Relaxed structures from a DFT study of interstitial H at the (011) twin boundary in monoclinic HfO2

They can include metastable forms and reference structures, such as a clean host or a free molecule. Learned potentials proposed many of the starting structures, and made any amorphous part.

A periodic cell (HHf108O216, charge +1), relaxed in r2SCAN:
325
Lattice="9.3556 -7.3571 0 5.9847 7.3571 0 -0.0218 0.1695 32.8333" pbc="T T T"
O 6.66 -4.265 0.144
O 11.774 -4.265 0.145
O 7.532 3.092 0.144
O 4.454 -0.771 0.272
O 9.567 -0.771 0.272
O 14.68 -0.771 0.271
Hf 3.443 1.227 0.295
Hf 8.556 1.227 0.295
Hf 13.669 1.228 0.294
O 9.156 -4.487 0.358
Hf 8.358 -2.567 0.368
O 4.914 2.869 0.358
O 10.028 2.869 0.358
Hf 4.115 4.79 0.368
Hf 9.23 4.79 0.367
O 1.567 0.789 0.917
O 6.68 0.79 0.918
O 11.794 0.789 0.917
O 7.229 -1.788 1.805
O 12.342 -1.789 1.806
O 8.101 5.569 1.804
O 8.551 -6.238 2.119
O 4.494 -2.725 2.143
O 9.607 -2.725 2.144
O 4.309 1.119 2.12
O 9.422 1.119 2.12
O 5.364 4.632 2.143
Hf 10.298 -4.833 2.159
Hf 6.055 2.524 2.16
Hf 11.169 2.523 2.159
Hf 5.605 -0.697 2.345
Hf 10.718 -0.697 2.345
Hf 6.477 6.66 2.343
O 6.913 -4.254 3.009
O 2.67 3.104 3.011
O 7.784 3.103 3.01
O 1.475 0.797 3.383
O 6.589 0.797 3.383
O 11.703 0.797 3.382
Hf 8.059 -2.617 3.653
Hf 13.173 -2.617 3.654
Hf 8.932 4.74 3.651
O 3.986 -0.69 3.893
O 9.099 -0.691 3.894
O 14.213 -0.691 3.892
Hf 3.341 1.342 4.041
Hf 8.455 1.342 4.042
Hf 13.57 1.342 4.038
O 9.196 -4.473 4.06
O 4.954 2.885 4.06
O 10.067 2.883 4.06
O 6.285 -1.73 4.165
O 11.399 -1.729 4.167
O 7.157 5.626 4.162
O 2.268 2.103 5.612
O 7.38 2.101 5.612
O 12.494 2.102 5.609
O 3.58 -2.556 5.688
O 8.691 -2.556 5.69
Hf 5.182 -1.063 5.745
Hf 10.292 -1.066 5.747
O 4.449 4.801 5.69
Hf 6.054 6.292 5.742
O 8.756 -6.386 5.843
O 4.515 0.973 5.845
O 9.627 0.971 5.847
Hf 9.832 -4.429 6.108
Hf 5.59 2.931 6.109
Hf 10.704 2.93 6.107
O 5.863 -2.831 6.729
O 10.975 -2.833 6.729
O 1.809 -0.475 6.66
O 6.92 -0.476 6.665
O 12.029 -0.477 6.673
O 6.737 4.527 6.725
Hf 13.17 1.096 7.347
Hf 2.946 1.097 7.354
Hf 8.056 1.095 7.353
O 8.269 -4.32 7.609
Hf 7.628 -2.276 7.613
Hf 12.739 -2.28 7.613
O 4.025 3.037 7.607
O 9.14 3.035 7.608
Hf 8.505 5.082 7.605
O 4.084 -0.784 7.736
O 9.196 -0.789 7.738
O 14.311 -0.79 7.727
O 10.537 -5.381 7.92
O 6.296 1.985 7.923
O 11.414 1.986 7.918
O 11.596 -1.655 9.208
O 6.493 -1.633 9.203
O 7.374 5.722 9.193
O 3.591 1.149 9.393
O 8.699 1.138 9.391
O 13.816 1.137 9.382
Hf 9.4 -4.735 9.483
O 3.66 -2.691 9.503
O 8.76 -2.692 9.511
Hf 5.158 2.628 9.486
Hf 10.27 2.615 9.479
O 4.523 4.668 9.505
Hf 5.607 6.605 9.724
Hf 9.835 -0.758 9.753
Hf 4.731 -0.743 9.751
O 6.043 -4.183 10.397
O 11.163 -4.181 10.389
O 10.979 0.812 10.443
O 6.926 3.182 10.39
O 0.747 0.819 10.463
O 5.863 0.829 10.463
Hf 7.19 -2.586 10.993
Hf 12.302 -2.582 10.998
Hf 8.095 4.768 10.981
O 13.39 -0.648 11.241
O 3.164 -0.619 11.272
O 8.272 -0.625 11.278
Hf 12.719 1.4 11.335
O 8.33 -4.451 11.422
Hf 2.49 1.417 11.359
Hf 7.604 1.416 11.356
O 9.21 2.911 11.429
O 5.407 -1.753 11.507
O 10.516 -1.764 11.525
O 4.09 2.933 11.451
O 6.297 5.59 11.485
O 11.584 2.044 12.948
O 10.75 -5.264 12.962
O 6.507 2.087 12.96
Hf 5.237 6.322 12.991
O 7.841 -2.536 13.062
O 12.969 -2.498 13.118
Hf 4.344 -0.99 13.066
Hf 9.425 -1.002 13.066
O 8.707 4.837 13.058
O 3.696 1.046 13.23
O 8.807 1.035 13.229
O 13.901 1.021 13.169
Hf 8.944 -4.424 13.435
Hf 4.732 2.968 13.468
Hf 9.822 2.986 13.451
O 11.355 -0.506 13.739
O 1.087 -0.436 13.741
O 6.212 -0.449 13.74
O 5.017 -2.758 14.092
O 10.083 -2.794 14.135
O 5.881 4.619 14.121
Hf 12.211 1.073 14.744
Hf 7.189 1.046 14.77
Hf 2.098 1.051 14.777
O 7.395 -4.31 14.969
Hf 6.733 -2.174 14.972
Hf 11.758 -2.216 14.971
O 3.386 -0.768 15.002
O 8.495 -0.769 15.007
H 14.569 0.248 14.986
O 3.163 3.065 14.998
O 8.294 3.095 14.978
Hf 7.623 5.197 14.961
O 13.917 -0.487 15.07
O 9.73 -5.324 15.294
O 5.567 2.146 15.316
O 10.647 2.158 15.307
O 1.053 -0.44 16.225
O 6.121 -0.43 16.2
O 11.251 -0.408 16.152
O 13.06 -2.434 16.696
Hf 4.469 2.953 16.75
Hf 8.631 -4.49 16.751
O 7.919 -2.534 16.765
Hf 4.247 -0.861 16.837
Hf 9.366 -0.861 16.837
O 8.351 1.127 16.848
Hf 9.536 2.925 16.765
O 8.762 4.845 16.79
O 5.29 -2.731 16.949
O 10.454 -2.711 16.897
O 3.262 1.131 16.854
O 13.452 1.125 16.938
O 6.164 4.588 17.03
Hf 5.232 6.434 17.035
O 9.842 -5.222 18.204
O 5.585 2.122 18.229
O 10.701 2.127 18.224
Hf 6.655 -2.374 18.501
Hf 11.76 -2.372 18.485
O 8.17 -0.859 18.578
O 3.052 -0.843 18.606
O 3.199 3.044 18.611
Hf 7.578 4.963 18.573
O 7.427 -4.33 18.661
O 13.26 -0.881 18.651
Hf 2.113 1.067 18.726
O 8.305 3.005 18.652
Hf 7.201 1.039 18.751
Hf 12.315 1.042 18.755
O 5.677 -0.54 18.933
O 10.766 -0.541 18.884
O 6.497 6.8 18.872
O 5.071 -2.918 19.725
O 10.194 -2.918 19.701
O 5.963 4.44 19.765
Hf 8.977 -4.49 20.099
Hf 4.738 2.869 20.107
Hf 9.86 2.855 20.109
O 3.629 0.99 20.289
O 8.737 0.968 20.298
O 13.859 0.974 20.305
Hf 4.259 -1.068 20.415
Hf 9.36 -1.077 20.405
Hf 5.101 6.269 20.448
O 7.817 -2.517 20.511
O 12.926 -2.545 20.53
O 8.679 4.837 20.511
O 10.607 -5.675 20.586
O 6.363 1.691 20.606
O 11.471 1.681 20.614
O 5.557 -1.417 21.925
O 10.667 -1.422 21.916
O 6.435 5.95 21.931
O 8.305 -4.486 22.102
O 4.061 2.857 22.114
O 9.174 2.869 22.105
Hf 2.486 1.409 22.197
Hf 7.603 1.41 22.205
Hf 12.721 1.413 22.208
O 3.172 -0.601 22.291
O 8.282 -0.604 22.298
O 13.392 -0.608 22.304
Hf 7.167 -2.561 22.523
Hf 12.271 -2.572 22.53
Hf 8.035 4.793 22.531
O 5.921 -4.11 22.908
O 11.026 -4.116 22.901
O 6.79 3.247 22.912
O 0.849 0.873 23.32
O 5.965 0.871 23.323
O 11.08 0.871 23.323
Hf 4.733 -0.675 23.763
Hf 9.846 -0.675 23.76
Hf 5.606 6.683 23.769
O 3.626 -2.632 23.973
O 8.74 -2.633 23.973
O 4.497 4.724 23.975
Hf 9.403 -4.66 24.071
Hf 5.16 2.695 24.07
Hf 10.278 2.696 24.07
O 3.598 1.237 24.168
O 8.715 1.242 24.166
O 13.827 1.241 24.167
O 6.371 -1.78 24.336
O 11.479 -1.785 24.338
O 7.243 5.576 24.339
O 10.655 -5.049 25.611
O 6.412 2.306 25.613
O 11.527 2.308 25.612
O 4.066 -0.713 25.782
O 9.178 -0.711 25.778
O 14.291 -0.711 25.782
Hf 7.617 -2.171 25.898
Hf 12.73 -2.172 25.9
Hf 8.49 5.185 25.902
O 8.286 -4.198 25.975
O 4.043 3.158 25.975
O 9.158 3.159 25.975
Hf 2.932 1.198 26.201
Hf 8.046 1.199 26.201
Hf 13.159 1.2 26.203
O 1.7 -0.347 26.632
O 6.815 -0.347 26.632
O 11.927 -0.347 26.631
O 5.985 -2.72 27.038
O 11.099 -2.72 27.038
O 6.857 4.637 27.039
Hf 9.857 -4.27 27.441
Hf 5.615 3.087 27.44
Hf 10.729 3.087 27.441
O 8.743 -6.227 27.654
O 4.501 1.13 27.653
O 9.615 1.13 27.653
O 3.604 -2.34 27.845
O 8.717 -2.34 27.843
Hf 5.177 -0.885 27.764
Hf 10.29 -0.885 27.764
O 4.474 5.017 27.843
Hf 6.048 6.471 27.765
O 2.115 1.947 28.02
O 7.229 1.946 28.02
O 12.342 1.946 28.02
O 6.416 -1.171 29.347
O 11.529 -1.171 29.346
O 7.287 6.186 29.347
O 9.212 -4.307 29.441
O 4.97 3.05 29.441
O 10.084 3.05 29.441
Hf 3.414 1.604 29.55
Hf 7.657 -5.753 29.551
Hf 8.528 1.604 29.55
O 4.043 -0.448 29.651
O 9.156 -0.448 29.65
O 14.269 -0.448 29.651
Hf 8.044 -2.341 29.861
Hf 13.157 -2.341 29.861
Hf 8.915 5.016 29.862
O 6.826 -3.909 30.217
O 11.94 -3.909 30.217
O 7.698 3.448 30.217
O 1.969 1.066 30.999
O 7.082 1.066 30.999
O 12.196 1.066 30.999
Hf 5.567 -0.518 31.212
Hf 10.68 -0.518 31.212
Hf 6.438 6.839 31.212
O 4.479 -2.495 31.313
O 9.592 -2.495 31.312
O 5.35 4.862 31.313
O 8.832 -5.973 31.366
O 4.59 1.384 31.366
O 9.703 1.384 31.366
Hf 6.125 2.896 31.45
Hf 11.238 2.895 31.45
Hf 10.367 -4.461 31.45
O 7.197 -1.587 31.725
O 12.31 -1.588 31.725
O 8.068 5.77 31.725

A periodic cell (HHf108O216, charge +1), relaxed in r2SCAN:
325
Lattice="9.3556 -7.3571 0 5.9847 7.3571 0 -0.0218 0.1695 32.8333" pbc="T T T"
O 6.658 -4.259 0.184
O 11.772 -4.259 0.185
O 7.53 3.099 0.183
O 4.452 -0.764 0.312
O 9.565 -0.764 0.312
O 14.679 -0.764 0.312
Hf 3.442 1.235 0.339
Hf 8.555 1.235 0.338
Hf 13.669 1.235 0.338
O 9.155 -4.481 0.401
Hf 8.356 -2.56 0.409
O 4.913 2.876 0.401
O 10.026 2.876 0.4
Hf 4.114 4.797 0.408
Hf 9.227 4.797 0.408
O 1.567 0.797 0.961
O 6.68 0.797 0.961
O 11.794 0.796 0.96
O 7.23 -1.78 1.847
O 12.343 -1.781 1.847
O 8.101 5.577 1.848
O 8.552 -6.231 2.163
Hf 10.298 -4.825 2.201
O 4.494 -2.717 2.184
O 9.607 -2.718 2.185
O 4.309 1.126 2.163
O 9.424 1.126 2.162
Hf 6.056 2.531 2.201
Hf 11.17 2.532 2.2
O 5.365 4.64 2.185
Hf 5.606 -0.69 2.387
Hf 10.72 -0.689 2.386
Hf 6.477 6.668 2.387
O 6.915 -4.246 3.05
O 7.786 3.111 3.049
O 2.671 3.111 3.053
O 1.476 0.804 3.427
O 6.59 0.804 3.426
O 11.704 0.805 3.426
Hf 8.062 -2.609 3.696
Hf 13.175 -2.609 3.695
Hf 8.933 4.748 3.695
O 3.987 -0.683 3.936
O 9.102 -0.683 3.935
O 14.215 -0.683 3.937
O 9.198 -4.464 4.103
Hf 3.342 1.35 4.084
Hf 8.458 1.35 4.081
Hf 13.57 1.35 4.083
O 4.955 2.893 4.101
O 10.069 2.894 4.101
O 6.286 -1.724 4.207
O 11.401 -1.723 4.207
O 7.157 5.633 4.209
O 3.581 -2.546 5.733
O 8.696 -2.547 5.732
O 2.269 2.11 5.656
O 7.386 2.115 5.651
O 12.5 2.115 5.653
O 4.453 4.809 5.732
Hf 5.184 -1.055 5.788
Hf 10.299 -1.056 5.788
Hf 6.055 6.302 5.789
O 8.76 -6.376 5.888
O 4.517 0.982 5.887
O 9.632 0.981 5.885
Hf 5.594 2.939 6.148
Hf 10.708 2.94 6.149
Hf 9.835 -4.418 6.152
O 1.811 -0.467 6.706
O 6.926 -0.466 6.702
O 12.04 -0.466 6.705
O 5.866 -2.821 6.773
O 10.981 -2.823 6.772
O 6.736 4.536 6.778
Hf 2.946 1.105 7.396
Hf 8.062 1.105 7.389
Hf 13.177 1.107 7.394
O 9.144 3.048 7.65
O 8.274 -4.309 7.652
Hf 7.634 -2.266 7.654
Hf 12.749 -2.264 7.654
O 4.03 3.045 7.652
Hf 8.504 5.093 7.655
O 4.087 -0.774 7.778
O 9.201 -0.777 7.775
O 14.314 -0.775 7.78
O 10.542 -5.37 7.971
O 6.299 1.986 7.957
O 11.414 1.99 7.959
O 6.496 -1.621 9.242
O 11.609 -1.623 9.24
O 7.37 5.746 9.248
O 3.586 1.151 9.439
O 8.707 1.151 9.427
O 13.829 1.155 9.43
Hf 9.407 -4.719 9.532
O 3.652 -2.676 9.548
Hf 5.163 2.634 9.517
Hf 10.276 2.639 9.52
O 4.525 4.682 9.549
O 8.77 -2.677 9.551
Hf 4.733 -0.739 9.793
Hf 9.85 -0.738 9.788
Hf 5.605 6.619 9.795
O 6.061 -4.164 10.418
O 11.17 -4.168 10.443
O 6.93 3.191 10.417
O 0.748 0.839 10.539
O 5.871 0.837 10.495
O 10.982 0.839 10.493
Hf 7.195 -2.569 11.032
Hf 12.31 -2.566 11.032
Hf 8.067 4.784 11.033
O 3.162 -0.616 11.317
O 8.275 -0.615 11.306
O 13.387 -0.604 11.308
Hf 2.505 1.416 11.397
Hf 7.626 1.419 11.37
Hf 12.725 1.429 11.384
O 8.344 -4.428 11.478
O 5.408 -1.746 11.549
O 4.109 2.913 11.46
O 9.218 2.919 11.464
O 10.529 -1.729 11.555
O 6.268 5.595 11.554
O 10.804 -5.186 13.044
O 6.53 2.109 12.98
O 11.632 2.106 12.989
O 7.836 -2.515 13.107
O 12.956 -2.507 13.086
Hf 4.336 -0.982 13.106
Hf 9.434 -0.977 13.099
O 8.704 4.821 13.103
Hf 5.181 6.369 13.098
O 3.686 1.048 13.278
O 8.797 1.052 13.259
O 13.928 1.059 13.259
Hf 4.79 2.981 13.434
Hf 8.951 -4.37 13.495
Hf 9.849 2.971 13.487
O 1.087 -0.456 13.748
O 6.205 -0.426 13.762
O 11.297 -0.401 13.794
H 11.711 -4.319 14.078
O 5.011 -2.741 14.144
O 10.125 -2.732 14.143
O 5.865 4.613 14.162
Hf 7.175 1.055 14.806
Hf 12.315 1.1 14.808
Hf 2.024 0.935 14.854
O 3.013 3.108 14.852
O 7.422 -4.266 15.013
Hf 6.731 -2.154 14.998
Hf 11.8 -2.044 15.036
O 3.366 -0.798 15.045
O 8.479 -0.745 15.042
O 13.586 -0.736 15.041
O 8.279 3.068 15.014
Hf 7.621 5.142 14.981
O 5.483 2.149 15.312
O 10.671 2.159 15.347
O 9.787 -5.242 15.355
O 0.998 -0.467 16.218
O 6.101 -0.408 16.22
O 11.222 -0.386 16.267
O 12.996 -2.562 16.747
Hf 8.672 -4.443 16.793
O 7.884 -2.506 16.804
Hf 4.481 2.899 16.837
Hf 9.541 2.911 16.797
O 8.744 4.828 16.809
Hf 4.246 -0.889 16.871
Hf 9.328 -0.854 16.876
Hf 14.466 -0.904 16.861
O 8.326 1.132 16.891
O 13.462 1.13 16.89
O 3.213 1.151 16.851
O 5.273 -2.723 17.006
O 10.395 -2.7 16.974
O 6.127 4.596 17.034
O 9.833 -5.226 18.255
O 5.586 2.126 18.266
O 10.691 2.113 18.259
Hf 11.754 -2.381 18.534
Hf 6.654 -2.373 18.558
O 8.179 -0.851 18.631
O 13.289 -0.886 18.6
O 3.066 -0.842 18.615
Hf 7.528 4.985 18.564
O 7.423 -4.338 18.676
O 3.192 3.02 18.683
O 8.293 3.012 18.691
Hf 2.087 1.05 18.796
Hf 7.215 1.042 18.811
Hf 12.313 1.031 18.773
O 5.684 -0.535 18.975
O 10.803 -0.547 18.992
O 6.548 6.816 18.963
O 5.07 -2.918 19.766
O 10.184 -2.925 19.755
O 5.948 4.432 19.78
Hf 8.963 -4.494 20.136
Hf 9.847 2.866 20.142
Hf 4.721 2.877 20.166
O 3.619 0.981 20.34
O 8.734 0.971 20.344
O 13.842 0.965 20.319
Hf 5.112 6.277 20.447
O 7.804 -2.523 20.545
Hf 4.245 -1.071 20.451
Hf 9.364 -1.081 20.457
O 8.671 4.847 20.541
O 10.595 -5.668 20.639
O 12.915 -2.524 20.551
O 6.354 1.696 20.646
O 11.473 1.695 20.635
O 5.547 -1.415 21.962
O 10.659 -1.424 21.967
O 6.415 5.944 21.96
O 8.293 -4.493 22.137
O 9.164 2.875 22.14
Hf 2.477 1.411 22.247
Hf 7.596 1.413 22.248
Hf 12.705 1.41 22.237
O 4.051 2.87 22.152
O 3.16 -0.601 22.334
O 8.273 -0.604 22.336
O 13.385 -0.602 22.331
Hf 7.155 -2.562 22.56
Hf 12.269 -2.561 22.566
Hf 8.024 4.799 22.559
O 5.911 -4.11 22.946
O 11.023 -4.11 22.948
O 6.781 3.25 22.95
O 0.841 0.874 23.359
O 5.955 0.875 23.361
O 11.065 0.875 23.352
Hf 4.724 -0.674 23.801
Hf 9.837 -0.674 23.802
Hf 5.592 6.684 23.8
O 3.617 -2.63 24.01
O 8.73 -2.633 24.01
O 4.49 4.728 24.013
Hf 9.394 -4.659 24.108
Hf 5.155 2.7 24.113
Hf 10.268 2.701 24.107
O 3.591 1.244 24.205
O 8.705 1.245 24.204
O 13.817 1.243 24.203
O 6.362 -1.78 24.373
O 11.477 -1.777 24.376
O 7.234 5.581 24.372
O 10.646 -5.047 25.65
O 11.517 2.309 25.649
O 6.405 2.31 25.652
O 4.057 -0.709 25.818
O 9.17 -0.709 25.818
O 14.284 -0.708 25.819
Hf 7.609 -2.169 25.937
Hf 12.724 -2.167 25.939
Hf 8.48 5.189 25.936
O 8.278 -4.195 26.013
O 4.037 3.163 26.015
O 9.15 3.163 26.013
Hf 2.924 1.203 26.241
Hf 8.039 1.203 26.241
Hf 13.152 1.203 26.24
O 1.693 -0.343 26.67
O 6.807 -0.343 26.669
O 11.92 -0.343 26.671
O 5.977 -2.717 27.075
O 11.091 -2.717 27.077
O 6.849 4.641 27.075
Hf 9.85 -4.266 27.479
Hf 5.608 3.091 27.481
Hf 10.721 3.091 27.479
O 8.736 -6.223 27.692
O 4.494 1.133 27.692
O 9.608 1.133 27.692
Hf 5.17 -0.882 27.803
Hf 10.284 -0.882 27.804
Hf 6.042 6.476 27.803
O 3.596 -2.336 27.883
O 8.71 -2.336 27.883
O 4.468 5.022 27.884
O 2.109 1.951 28.059
O 7.223 1.95 28.059
O 12.336 1.952 28.058
O 6.41 -1.168 29.385
O 11.523 -1.168 29.386
O 7.281 6.19 29.385
O 9.206 -4.302 29.48
O 4.964 3.054 29.481
O 10.078 3.055 29.48
Hf 7.65 -5.748 29.589
Hf 3.408 1.609 29.59
Hf 8.522 1.609 29.59
O 4.037 -0.443 29.691
O 9.151 -0.443 29.691
O 14.264 -0.443 29.691
Hf 8.038 -2.336 29.901
Hf 13.152 -2.336 29.902
Hf 8.91 5.021 29.901
O 6.821 -3.904 30.257
O 11.935 -3.904 30.257
O 7.692 3.453 30.256
O 1.962 1.071 31.037
O 7.076 1.071 31.037
O 12.189 1.071 31.036
Hf 5.562 -0.512 31.251
Hf 10.676 -0.512 31.251
Hf 6.434 6.845 31.251
O 8.826 -5.967 31.407
O 4.474 -2.49 31.352
O 9.587 -2.49 31.353
O 4.584 1.39 31.407
O 9.697 1.391 31.407
O 5.345 4.867 31.353
Hf 10.363 -4.456 31.491
Hf 6.121 2.901 31.49
Hf 11.235 2.901 31.49
O 7.192 -1.582 31.765
O 12.306 -1.582 31.766
O 8.064 5.776 31.765
